Computed values

## amorphous SiO2 with 4.1 OH groups/nm², C atom (in C4H11O2Si; bonded to 2 H and 2 C) of the adsorbed product of the step O-Si(nPr)(OMe)2* + H2O → O-Si(nPr)(OH)(OMe)* + MeOH (earlier: Si(nPr)(OMe)3 binds at O-H and loses OMe as MeOH), surface concentration Γ = 0.69 nm⁻²
r²SCAN ΔSCF on r²SCAN+rVV10 geometries results
remark: its lab check passed, but had no case like this; one small patch, and a learned potential made the glass; the surface is metastable, as it has a lower form; the product may have lower forms
E_B(C 1s) (adsorbate-free surface E_vac = 0, calibrated to one experimental line): 290.05 eV